1. NbWMo [P3m1], at 4 GPa: PET-OMat-S (machine-learned potential) volume 16.4 Å³/atom
2. AgCuBi2 [Immm]: GGA-PBE formation energy 0.16 eV/atom
3. Pb2HfTaO6 [P4/mmm]: r²SCAN (remark: doubtful: it includes the strain energy of another functional's geometry) formation energy -2.56 eV/atom
4. MgZnCd2O4 [Cmc21]: GGA-PBEsol volume 13.9 Å³/atom
5. Cu3Au-type Pt3In: LDA density of states within about 0.2 eV of the Fermi level 0.735 states/eV per atom, mean Fermi velocity 4.025 10⁵ m/s
6. GaAl4Sb5 [Cm]: MACE-MPA-0 (machine-learned potential) shear modulus (Hill average) 25.39 GPa, Young's modulus (Hill average) 65.65 GPa, Poisson's ratio (Hill average) 0.293, Vickers hardness (empirical estimate) 3.834 GPa, longitudinal speed of sound in a polycrystal 4.454 km/s, transverse speed of sound in a polycrystal 2.411 km/s
7. Ba2TiSnO6 [P4/mmm], +2.4% biaxial strain in the (001) plane: rigid-ion Morse (force field) volume 13.8 Å³/atom
8. Cd2BVO6 [R3]: GW (G0W0 from PBE) theoretical band gap 3.90 eV